When Rb2LiLa(BO3)2 (P21/c) is calculated with DFT-r2SCAN, the root mean square displacement (RMSD) of O along the crystallographic a axis at 298 K is 0.100 Å, the rms vibrational amplitude of O in the b direction at 298 K is 0.122 Å and the root-mean-square displacement of oxygen along the c axis at 298 K is 0.127 Å. When ErMn2O5 (Pbam) is calculated with r²SCAN+U, the root mean square displacement (RMSD) of Er along the crystallographic a axis at 298 K is 0.064 Å, the rms vibrational amplitude of Er in the b direction at 298 K is 0.056 Å, the root-mean-square displacement of erbium along the c axis at 298 K is 0.060 Å, the root mean square displacement (RMSD) of Mn along the crystallographic a axis at 298 K is 0.062 Å, the rms vibrational amplitude of Mn in the b direction at 298 K is 0.054 Å and the root-mean-square displacement of manganese along the c axis at 298 K is 0.051 Å. We ran DFT-r2SCAN on Ca3Cu2Zn2P4 (P-3m1) and found that its root-mean-square displacement of calcium along the c axis at 298 K is 0.088 Å, its u_rms,⊥c(Ca, 298 K) is 0.088 Å, its root-mean-square displacement of copper along the c axis at 298 K is 0.099 Å, its u_rms,⊥c(Cu, 298 K) is 0.081 Å, its root-mean-square displacement of zinc along the c axis at 298 K is 0.101 Å and its u_rms,⊥c(Zn, 298 K) is 0.092 Å. We ran DFT-r2SCAN on Gd2W2O9 (P2_1/c) and found that its root mean square displacement (RMSD) of O along the crystallographic a axis at 298 K is 0.081 Å, its rms vibrational amplitude of O in the b direction at 298 K is 0.081 Å and its root-mean-square displacement of oxygen along the c axis at 298 K is 0.085 Å. When Al7BN8 (Cm) is calculated with DFT-r2SCAN, the root mean square displacement (RMSD) of N along the crystallographic a axis at 298 K is 0.058 Å, the rms vibrational amplitude of N in the b direction at 298 K is 0.058 Å and the root-mean-square displacement of nitrogen along the c axis at 298 K is 0.058 Å. We ran DFT-r2SCAN on Ca3RuO6 (P2_1/c) and found that its root mean square displacement (RMSD) of O along the crystallographic a axis at 298 K is 0.093 Å, its rms vibrational amplitude of O in the b direction at 298 K is 0.089 Å and its root-mean-square displacement of oxygen along the c axis at 298 K is 0.095 Å. We ran DFT-r2SCAN on CrN (Cmcm) and found that its root mean square displacement (RMSD) of Cr along the crystallographic a axis at 298 K is 0.052 Å, its rms vibrational amplitude of Cr in the b direction at 298 K is 0.050 Å, its root-mean-square displacement of chromium along the c axis at 298 K is 0.049 Å, its root mean square displacement (RMSD) of N along the crystallographic a axis at 298 K is 0.056 Å, its rms vibrational amplitude of N in the b direction at 298 K is 0.055 Å and its root-mean-square displacement of nitrogen along the c axis at 298 K is 0.057 Å. When InTaO4 (Pnc2) is calculated with DFT-r2SCAN, the root mean square displacement (RMSD) of O along the crystallographic a axis at 298 K is 0.074 Å, the rms vibrational amplitude of O in the b direction at 298 K is 0.077 Å and the root-mean-square displacement of oxygen along the c axis at 298 K is 0.076 Å. We ran DFT-r2SCAN on Ag2GaAlO4 (P-3m1) and found that its root-mean-square displacement of oxygen along the c axis at 298 K is 0.068 Å and its u_rms,⊥c(O, 298 K) is 0.071 Å. We ran r²SCAN+rVV10 on Sr2MgP2 (Cmc21) and found that its root mean square displacement (RMSD) of P along the crystallographic a axis at 298 K is 0.084 Å, its rms vibrational amplitude of P in the b direction at 298 K is 0.094 Å and its root-mean-square displacement of phosphorus along the c axis at 298 K is 0.099 Å. When CsPSeS2 (Immm) is calculated with r²SCAN+rVV10, the root mean square displacement (RMSD) of Cs along the crystallographic a axis at 298 K is 0.159 Å, the rms vibrational amplitude of Cs in the b direction at 298 K is 0.170 Å, the root-mean-square displacement of cesium along the c axis at 298 K is 0.182 Å, the root mean square displacement (RMSD) of P along the crystallographic a axis at 298 K is 0.140 Å, the rms vibrational amplitude of P in the b direction at 298 K is 0.171 Å and the root-mean-square displacement of phosphorus along the c axis at 298 K is 0.138 Å. We ran DFT-r2SCAN on CeHf7O16 (P-1) and found that its root mean square displacement (RMSD) of O along the crystallographic a axis at 298 K is 0.071 Å, its rms vibrational amplitude of O in the b direction at 298 K is 0.072 Å and its root-mean-square displacement of oxygen along the c axis at 298 K is 0.079 Å. We ran DFT-r2SCAN on Ca2ScSbO6 (P21/c) and found that its root mean square displacement (RMSD) of Ca along the crystallographic a axis at 298 K is 0.080 Å, its rms vibrational amplitude of Ca in the b direction at 298 K is 0.078 Å, its root-mean-square displacement of calcium along the c axis at 298 K is 0.083 Å, its root mean square displacement (RMSD) of Sc along the crystallographic a axis at 298 K is 0.061 Å, its rms vibrational amplitude of Sc in the b direction at 298 K is 0.060 Å and its root-mean-square displacement of scandium along the c axis at 298 K is 0.061 Å. When double perovskite Sr2GdNbO6 is calculated with DFT-r2SCAN, the root mean square displacement (RMSD) of Sr along the crystallographic a axis at 298 K is 0.088 Å, the rms vibrational amplitude of Sr in the b direction at 298 K is 0.089 Å, the root-mean-square displacement of strontium along the c axis at 298 K is 0.090 Å, the root mean square displacement (RMSD) of Gd along the crystallographic a axis at 298 K is 0.066 Å, the rms vibrational amplitude of Gd in the b direction at 298 K is 0.065 Å and the root-mean-square displacement of gadolinium along the c axis at 298 K is 0.068 Å. When vivianite (Fe3(PO4)2·8H2O) is calculated with r²SCAN+U+rVV10, the root mean square displacement (RMSD) of Fe along the crystallographic a axis at 298 K is 0.091 Å, the rms vibrational amplitude of Fe in the b direction at 298 K is 0.096 Å, the root-mean-square displacement of iron along the c axis at 298 K is 0.088 Å, the root mean square displacement (RMSD) of H along the crystallographic a axis at 298 K is 0.181 Å, the rms vibrational amplitude of H in the b direction at 298 K is 0.178 Å and the root-mean-square displacement of hydrogen along the c axis at 298 K is 0.157 Å. We ran DFT-r2SCAN on Be3P2 (P4_2/nmc) and found that its root-mean-square displacement of beryllium along the c axis at 298 K is 0.094 Å, its u_rms,⊥c(Be, 298 K) is 0.095 Å, its root-mean-square displacement of phosphorus along the c axis at 298 K is 0.076 Å and its u_rms,⊥c(P, 298 K) is 0.077 Å.